Simulation summary

Crystal	System	Functional	Remark	Result
a-InGaZnO4 (cooling rate 3 K/ps)	In atom (bonded to 5 O at 2.07 to 2.35 Å), defect-free, quenched sample 5	r2SCAN	such values missed their lab check, which had only other elements; a learned potential made the glass	nuclear quadrupole interaction constant C_Q(¹¹⁵In) 185 MHz; electric field gradient asymmetry parameter 0.23
a-In2O3	In atom (bonded to 5 O; 2.68 Å from the defect) at interstitial H (charge -1; as H on metal; nearest metals In at 1.9 Å, In at 1.9 Å, In at 2.7 Å, In at 2.7 Å and In at 3.4 Å)	r2SCAN	such values missed their lab check, which had only other elements; a learned potential made the glass; usually not the lowest form at this charge; includes a lasting rearrangement of the glass	nuclear quadrupole interaction constant C_Q(¹¹⁵In) 192 MHz; electric field gradient asymmetry parameter 0.01
non-crystalline In–Ga–Zn oxide with [In]:[Ga]:[Zn] = 10:1:1	In atom (with a share of the trapped electrons; neighbours O at 2.11, 2.23, 2.25 and 2.27 Å; nearest metal In at 2.83 Å; 3.62 Å from the defect) at interstitial H (charge -1; as a hydroxyl; nearest metals Ga at 2.4 Å, In at 2.8 Å, In at 3.0 Å, In at 3.1 Å and In at 3.1 Å)	r2SCAN	such values missed their lab check, which had only other elements; a learned potential made the glass; metals trap two of the electrons, and in HSE06 such forms are almost never as stable as charge +1; includes a lasting rearrangement of the glass; the sign means little, as η is near 1	nuclear quadrupole interaction constant C_Q(¹¹⁵In) 161 MHz; electric field gradient asymmetry parameter 0.92
amorphous In-Ga-O with In:Ga = 1:1	In atom (bonded to 4 O; 3.78 Å from the defect) at an O vacancy (charge 0; the missing O was bonded to 1 In and 2 Ga; nearest metals Ga at 1.6 Å, In at 2.2 Å, Ga at 3.1 Å, Ga at 3.7 Å and In at 3.8 Å)	HSE06 on r2SCAN geometries	such values missed their lab check, which had only other elements; a learned potential made the glass	nuclear quadrupole interaction constant C_Q(¹¹⁵In) -169 MHz
non-crystalline In–Ga–Zn oxide with [In]:[Ga]:[Zn] = 2:1:1	In atom (with a share of the trapped electrons; neighbours O at 2.17, 2.21, 2.25 and 2.26 Å; nearest metal Ga at 2.75 Å; 1.69 Å from the defect) at an O vacancy (charge 0; the missing O was bonded to 1 In, 1 Ga and 1 Zn; nearest metals Ga at 1.5 Å, In at 1.7 Å, Zn at 2.0 Å, Ga at 3.1 Å and Zn at 3.5 Å)	r2SCAN	such values missed their lab check, which had only other elements; a learned potential made the glass	nuclear quadrupole interaction constant C_Q(¹¹⁵In) 239 MHz; electric field gradient asymmetry parameter 0.59
amorphous In-Ga-Zn oxide (In:Ga:Zn = 3:1:1)	In atom (bonded to 6 O at 2.12 to 2.36 Å), defect-free, quenched sample 3	r2SCAN with semicore states	such values missed their lab check, which had only other elements; a learned potential made the glass	nuclear quadrupole interaction constant C_Q(¹¹⁵In) -227 MHz